Calculated properties

Ba3RuO6 [P21/c]
functional: r2SCAN
theoretical electronic band gap: 0.1 eV

Pa5NpN6 [C2/m, No. 12]
functional: r2SCAN
theoretical electronic band gap: 0.0 eV

CsTlAgBr6 [C2]
functional: HSE06
theoretical electronic band gap: 1.2 eV

LiBaYTe3 [Cmcm, No. 63]
functional: HSE06
theoretical electronic band gap: 1.6 eV

TlPO4·H2O [P-1, No. 2]
functional: r2SCAN
theoretical electronic band gap: 2.4 eV

RbMnThS3 [Cmcm, No. 63]
functional: HSE06
theoretical electronic band gap: 0.0 eV

CH4BaN6O4 [P-1, No. 2]
functional: HSE06
theoretical electronic band gap: 4.3 eV

In2Cr3F8 [P-1]
functional: HSE06
theoretical electronic band gap: 2.7 eV

CaHf5N6 [C2/m]
functional: HSE06
theoretical electronic band gap: 0.0 eV

W2MoSe2S4 [P-6m2, No. 187]
functional: HSE06
theoretical electronic band gap: 1.5 eV

Hf4C2BiSe [P-6m2, No. 187]
functional: r2SCAN
theoretical electronic band gap: 0.0 eV

Ba6CeO8 [Fm-3m, No. 225]
functional: HSE06
theoretical electronic band gap: 4.2 eV